Within rev-vdW-DF2, NiCp(NO) adsorbed on Ni/Si-terminated NiSi(111) precovered with 5.2 CH3 per nm² (surface cell area 1.16 nm²) (remark: the layer rearranges into a higher form than its reference, and a lower one may exist; an adsorbed state may be short-lived) is found to have a smallest bond length between Ni of the adsorbate and Si of the surface of 2.34 angstrom, a smallest bond length between N of the adsorbate and Si of the surface of 1.83 angstrom, a smallest bond length between N of the adsorbate and Ni of the surface of 2.12 angstrom, a smallest bond length between O of the adsorbate and Si of the surface of 1.77 angstrom, a longest nickel-carbon bond length in the adsorbate of 2.24 angstrom and a length of the longest C-C bond within the adsorbed species of 1.44 angstrom.
atomic Ni adsorbed on Ni-terminated δ-Ni2Si(100) (axes b < a < c) precovered with 5.7 CO per nm² (surface cell area 1.05 nm²) was studied in rev-vdW-DF2, where its smallest bond length between Ni of the adsorbate and Si of the surface equals 2.29 angstrom and its shortest bond from adsorbate Ni to surface Ni equals 2.39 angstrom.